First-principles data

## amorphous In-Ga-O with In:Ga = 1:2, Ga atom (neighbours O at 1.81, 1.86 and 1.89 Å; nearest metal Ga at 3.00 Å; 1.82 Å from the defect) with the most spin in its sphere at an O vacancy with one H 2.5 Å away (charge 0; as H on metal; the missing O was bonded to 1 In and 3 Ga; the metals nearest to the vacant site are Ga at 1.8 Å, Ga at 2.0 Å, Ga at 2.3 Å, In at 2.6 Å and Ga at 3.2 Å)
r²SCAN results
remark: a learned potential made the glass; this form is never the stable one in HSE06
atomic s spin population ρs in the PAW sphere: 0.108 electrons
p-orbital spin population in the atom's PAW sphere: 0.113 electrons
d-orbital spin population in the atom's PAW sphere: 0.006 electrons

## InGaZnO4 in the amorphous phase, Ga atom (neighbours O at 1.83, 1.83 and 1.87 Å; nearest metal Zn at 2.91 Å; 2.07 Å from the defect) at an O vacancy holding one H (charge 0; as H on metal; the missing O was bonded to 1 Ga and 3 Zn; nearest metals Zn at 1.7 Å, Zn at 1.9 Å, Ga at 2.1 Å, Zn at 2.2 Å and In at 3.4 Å)
HSE06 on r²SCAN geometries results
remark: a learned potential made the glass; it may ionize in a larger cell; this form is never the stable one in HSE06
atomic s spin population ρs in the PAW sphere: 0.028 electrons
p-orbital spin population in the atom's PAW sphere: 0.044 electrons
d-orbital spin population in the atom's PAW sphere: 0.012 electrons

## amorphous In-Zn-O with In:Zn = 2:1, Zn atom (neighbours O at 1.92, 1.96 and 2.01 Å; nearest metal In at 2.73 Å; 1.93 Å from the defect) at an O vacancy with one H 2.6 Å away (charge 0; as H on metal; the missing O was bonded to 3 In and 1 Zn; the metals nearest to the vacant site are In at 1.8 Å, Zn at 1.9 Å, In at 2.2 Å, In at 2.7 Å and In at 3.4 Å)
LAK on r²SCAN geometries results
remark: a learned potential made the glass; the structure isn't a minimum in HSE06; it may ionize in a larger cell; this form is never the stable one in HSE06
atomic s spin population ρs in the PAW sphere: 0.032 electrons
p-orbital spin population in the atom's PAW sphere: 0.047 electrons
d-orbital spin population in the atom's PAW sphere: 0.018 electrons

## amorphous In-Ga oxide (In:Ga = 1:1), Ga atom (neighbours O at 1.84 and 1.92 Å; H at 1.63 Å; nearest metal In at 2.88 Å; 1.63 Å from the defect) with the most spin in its sphere at an O vacancy holding one H (charge 0; as H on metal; the missing O was bonded to 3 In and 1 Ga; nearest metals Ga at 1.7 Å, In at 2.2 Å, In at 2.7 Å, In at 2.8 Å and Ga at 3.5 Å)
LAK on r²SCAN geometries results
remark: a learned potential made the glass; this form is never the stable one in HSE06
atomic s spin population ρs in the PAW sphere: 0.118 electrons
p-orbital spin population in the atom's PAW sphere: 0.124 electrons
d-orbital spin population in the atom's PAW sphere: 0.006 electrons

## amorphous In-Ga-Zn-O (In:Ga:Zn = 1:2:1), O atom (neighbours Ga at 1.84 Å (which has 3 O), Ga at 1.86 Å (4 O), Zn at 2.05 Å (5 O); 2.75 Å from the defect) at an O vacancy holding one H (charge 0; as H on metal; the missing O was bonded to 2 Ga and 1 Zn; nearest metals Ga at 1.7 Å, Ga at 1.9 Å, Zn at 2.6 Å, Ga at 3.0 Å and Ga at 3.2 Å)
HSE06 on r²SCAN geometries results
remark: a learned potential made the glass; it may ionize in a larger cell; this form is never the stable one in HSE06
atomic s spin population ρs in the PAW sphere: 0.005 electrons
p-orbital spin population in the atom's PAW sphere: 0.050 electrons

## amorphous In-Ga-Zn-O (In:Ga:Zn = 1:3:6), In atom (neighbours O at 2.02, 2.11, 2.19 and 2.22 Å; H at 1.86 Å; nearest metal Zn at 2.85 Å; 1.86 Å from the defect) at an O vacancy holding one H (charge 0; as H on metal; the missing O was bonded to 1 In, 1 Ga and 1 Zn; nearest metals Ga at 2.1 Å, Zn at 2.2 Å, In at 2.2 Å, Zn at 3.3 Å and Zn at 3.5 Å)
r²SCAN results
remark: a learned potential made the glass; it may ionize in a larger cell; this form is never the stable one in HSE06
atomic s spin population ρs in the PAW sphere: 0.006 electrons
p-orbital spin population in the atom's PAW sphere: 0.006 electrons
d-orbital spin population in the atom's PAW sphere: 0.002 electrons

## amorphous In-Ga-Zn-O (In:Ga:Zn = 2:1:1), In atom (neighbours O at 2.11, 2.18, 2.20, 2.21, 2.25 and 2.64 Å; nearest metal Zn at 3.24 Å; 3.97 Å from the defect) at an O vacancy with one H 2.3 Å away (charge 0; as H on metal; the missing O was bonded to 4 In; the metals nearest to the vacant site are In at 1.9 Å, In at 2.3 Å, In at 2.6 Å, In at 2.8 Å and In at 3.5 Å)
LAK on r²SCAN geometries results
remark: a learned potential made the glass; this form is never the stable one in HSE06
atomic s spin population ρs in the PAW sphere: 0.002 electrons
p-orbital spin population in the atom's PAW sphere: 0.000 electrons
d-orbital spin population in the atom's PAW sphere: 0.000 electrons

## amorphous In-Ga-Zn-O (In:Ga:Zn = 3:1:2), Ga atom (neighbours O at 1.86, 1.88, 1.94 and 2.30 Å; nearest metal Ga at 2.97 Å; 1.69 Å from the defect) with the most spin in its sphere at an O vacancy with one H 2.7 Å away (charge 0; as H on metal; the missing O was bonded to 1 In, 1 Ga and 2 Zn; the metals nearest to the vacant site are Ga at 1.7 Å, In at 2.0 Å, Zn at 2.8 Å, Zn at 3.0 Å and Zn at 3.0 Å)
LAK on r²SCAN geometries results
remark: a learned potential made the glass; it may ionize in a larger cell; this form is never the stable one in HSE06
atomic s spin population ρs in the PAW sphere: 0.098 electrons
p-orbital spin population in the atom's PAW sphere: 0.100 electrons
d-orbital spin population in the atom's PAW sphere: 0.007 electrons

## Ga2O3 in the amorphous phase, Ga atom (neighbours O at 1.82, 1.85, 1.86 and 1.87 Å; nearest metal Ga at 3.05 Å; 5.21 Å from the defect) at an O vacancy holding one H (charge 0; as H on metal; the missing O was bonded to 4 Ga; nearest metals Ga at 1.7 Å, Ga at 2.2 Å, Ga at 2.2 Å, Ga at 2.3 Å and Ga at 3.4 Å)
LAK on r²SCAN geometries results
remark: a learned potential made the glass; this form is never the stable one in HSE06
atomic s spin population ρs in the PAW sphere: 0.004 electrons
p-orbital spin population in the atom's PAW sphere: 0.002 electrons
d-orbital spin population in the atom's PAW sphere: 0.001 electrons

## amorphous In-Ga-Zn oxide (In:Ga:Zn = 3:2:1), Zn atom (neighbours O at 1.92, 2.00, 2.01 and 2.05 Å; nearest metal Ga at 2.99 Å; 2.05 Å from the defect) at an O vacancy with one H 3.4 Å away (charge 0; as H on metal; the missing O was bonded to 1 Ga and 3 Zn; the metals nearest to the vacant site are Zn at 1.7 Å, Ga at 1.8 Å, Zn at 2.0 Å, In at 3.2 Å and Ga at 3.5 Å)
HSE06 on r²SCAN geometries results
remark: a learned potential made the glass; this form is never the stable one in HSE06
atomic s spin population ρs in the PAW sphere: -0.002 electrons
p-orbital spin population in the atom's PAW sphere: -0.001 electrons
d-orbital spin population in the atom's PAW sphere: 0.005 electrons

## amorphous In-Ga-Zn-O (In:Ga:Zn = 1:4:1), Ga atom (neighbours O at 1.82, 1.86 and 1.95 Å; nearest metal Zn at 2.62 Å; 3.17 Å from the defect) with the most spin in its sphere at an O vacancy holding one H (charge 0; as H on metal; the missing O was bonded to 1 In, 1 Ga and 1 Zn; nearest metals Zn at 2.3 Å, Ga at 2.4 Å, In at 2.6 Å, Ga at 2.9 Å and Zn at 3.1 Å)
HSE06 on r²SCAN geometries results
remark: a learned potential made the glass; this form is never the stable one in HSE06
atomic s spin population ρs in the PAW sphere: 0.124 electrons
p-orbital spin population in the atom's PAW sphere: 0.103 electrons
d-orbital spin population in the atom's PAW sphere: 0.012 electrons

## amorphous In-Ga-Zn-O (In:Ga:Zn = 2:3:1), O atom (neighbours Ga at 1.82 Å (which has 4 O), In at 2.10 Å (6 O), In at 2.17 Å (3 O); 2.78 Å from the defect) at an O vacancy with one H 3.0 Å away (charge 0; as H on metal; the missing O was bonded to 2 Ga and 1 Zn; the metals nearest to the vacant site are Zn at 2.1 Å, In at 2.1 Å, In at 2.5 Å, Ga at 3.2 Å and Ga at 3.6 Å)
LAK on r²SCAN geometries results
remark: a learned potential made the glass; this form is never the stable one in HSE06
atomic s spin population ρs in the PAW sphere: 0.007 electrons
p-orbital spin population in the atom's PAW sphere: 0.054 electrons

## amorphous Ga-Zn oxide (Ga:Zn = 5:1), O atom (neighbours Ga at 1.84 Å (which has 3 O), Ga at 1.87 Å (4 O), Ga at 1.94 Å (5 O); 2.93 Å from the defect) at an O vacancy with one H 2.5 Å away (charge 0; as H on metal; the missing O was bonded to 2 Ga and 1 Zn; the metals nearest to the vacant site are Ga at 1.7 Å, Ga at 1.8 Å, Zn at 2.4 Å, Ga at 2.9 Å and Ga at 3.1 Å)
LAK on r²SCAN geometries results
remark: a learned potential made the glass; this form is never the stable one in HSE06
atomic s spin population ρs in the PAW sphere: 0.005 electrons
p-orbital spin population in the atom's PAW sphere: 0.058 electrons

## amorphous In-Zn oxide (In:Zn = 1:1), Zn atom (neighbours O at 1.88, 1.90 and 1.95 Å; nearest metal In at 3.02 Å; 4.5 Å from the defect) at an O vacancy holding one H (charge 0; as H on metal; the missing O was bonded to 3 In; nearest metals In at 2.0 Å, In at 2.3 Å, Zn at 2.8 Å, In at 2.8 Å and Zn at 3.2 Å)
HSE06 on r²SCAN geometries results
remark: a learned potential made the glass; it may ionize in a larger cell; this form is never the stable one in HSE06
atomic s spin population ρs in the PAW sphere: 0.010 electrons
p-orbital spin population in the atom's PAW sphere: 0.021 electrons
d-orbital spin population in the atom's PAW sphere: 0.012 electrons

## amorphous Ga-Zn-O with Ga:Zn = 2:1, H atom (neighbours Ga at 1.62 Å (which has 3 O), Ga at 1.75 Å (4 O); nearest O at 2.53 and 2.58 Å) at an O vacancy with one H 3.6 Å away (charge 0; as H on metal; the missing O was bonded to 2 Ga and 1 Zn; the metals nearest to the vacant site are Ga at 1.6 Å, Ga at 1.8 Å, Zn at 2.1 Å, Ga at 3.2 Å and Ga at 3.3 Å)
r²SCAN results
remark: a learned potential made the glass; this form is never the stable one in HSE06
atomic s spin population ρs in the PAW sphere: 0.000 electrons

## amorphous In-Ga-Zn-O (In:Ga:Zn = 1:1:2), O atom (neighbours Zn at 1.98 Å (which has 4 O), Zn at 2.01 Å (2 O), In at 2.19 Å (6 O), In at 2.26 Å (5 O); 2.77 Å from the defect) at an O vacancy with one H 2.1 Å away (charge 0; as H on metal; the missing O was bonded to 1 In, 1 Ga and 2 Zn; the metals nearest to the vacant site are Zn at 1.6 Å, Zn at 1.9 Å, In at 2.2 Å, Ga at 3.0 Å and Ga at 3.5 Å)
HSE06 on r²SCAN geometries results
remark: a learned potential made the glass; it may ionize in a larger cell; this form is never the stable one in HSE06
atomic s spin population ρs in the PAW sphere: 0.003 electrons
p-orbital spin population in the atom's PAW sphere: 0.035 electrons